Computed values

Q: What does r2SCAN-L give for TiCoPtAl (F-43m, no. 216)?
A: The reflectance (589 nm) is 53.95 %, the refractive index at 589 nm is 4.572, the 589 nm extinction coefficient is 2.944, the refractive index at 193 nm is 2.008 and the 193 nm extinction coefficient is 2.612.

Task: estimate the r2SCAN+rVV10 result for PbSnSTe (I-4m2, no. 119).
Answer: reflectance (589 nm) 59.55 %, refractive index at 589 nm 4.960, 589 nm extinction coefficient 3.677, refractive index at 193 nm 1.130 and 193 nm extinction coefficient 1.506

Q: What does TM give for beta′-TaRu (+1% biaxial strain parallel to (100))?
A: The reflectance (589 nm) is 51.34 %, the refractive index at 589 nm is 4.241, the 589 nm extinction coefficient is 2.719, the refractive index at 193 nm is 1.225 and the 193 nm extinction coefficient is 3.172.

Task: estimate the DFT-r2SCAN result for LaRu<sub>2</sub>FeO<sub>6</sub> (R3, no. 146).
Answer: reflectance (589 nm) 23.99 %, refractive index at 589 nm 2.471, 589 nm extinction coefficient 0.978, refractive index at 193 nm 2.023 and 193 nm extinction coefficient 1.385

Task: estimate the DFT-r2SCAN result for NiSeS (P2<sub>1</sub>3, no. 198).
Answer: reflectance (589 nm) 48.11 %, refractive index at 589 nm 3.730, 589 nm extinction coefficient 2.526, refractive index at 193 nm 2.189 and 193 nm extinction coefficient 1.516

Q: What does DFT-r2SCAN give for MoRh<sub>2</sub>Co (Cmcm, no. 63) (remark: doubtful)?
A: The reflectance (589 nm) is 67.36 %, the refractive index at 589 nm is 5.185, the 589 nm extinction coefficient is 5.028, the refractive index at 193 nm is 0.945 and the 193 nm extinction coefficient is 2.609.

Task: estimate the r2SCAN+rVV10 result for SnMoSe4 (C2/m).
Answer: reflectance (589 nm) 27.39 %, refractive index at 589 nm 2.318, 589 nm extinction coefficient 1.327, refractive index at 193 nm 1.791 and 193 nm extinction coefficient 2.191

Task: estimate the AM05 result for Mo2Ru (I4/mmm).
Answer: reflectance (589 nm) 57.94 %, refractive index at 589 nm 3.670, 589 nm extinction coefficient 3.618, refractive index at 193 nm 0.741 and 193 nm extinction coefficient 3.047

Q: What does WC give for PbGeP<sub>2</sub> (I-42d, no. 122)?
A: The reflectance (589 nm) is 58.42 %, the refractive index at 589 nm is 4.410, the 589 nm extinction coefficient is 3.627, the refractive index at 193 nm is 0.932 and the 193 nm extinction coefficient is 2.358.

Task: estimate the DFT-r2SCAN result for TiMoCr<sub>2</sub>N<sub>4</sub> (Pmm2, no. 25) (P = 4.5 GPa).
Answer: reflectance (589 nm) 56.86 %, refractive index at 589 nm 2.681, 589 nm extinction coefficient 3.362, refractive index at 193 nm 2.196 and 193 nm extinction coefficient 1.783

Task: estimate the DFT-r2SCAN result for Pd<sub>3</sub>Au<sub>3</sub>In<sub>2</sub> (Pmmm, no. 47) (-1.5% strain along [001], no Poisson relaxation).
Answer: reflectance (589 nm) 61.15 %, refractive index at 589 nm 2.364, 589 nm extinction coefficient 3.609, refractive index at 193 nm 1.479 and 193 nm extinction coefficient 1.738

Task: estimate the DFT-r2SCAN result for MgZn<sub>3</sub>Se<sub>2</sub>Te<sub>2</sub> (Cmmm, no. 65) (in the unit cell of MgCd<sub>3</sub>Se<sub>2</sub>Te<sub>2</sub>).
Answer: reflectance (589 nm) 38.01 %, refractive index at 589 nm 3.986, 589 nm extinction coefficient 0.928, refractive index at 193 nm 1.296 and 193 nm extinction coefficient 1.759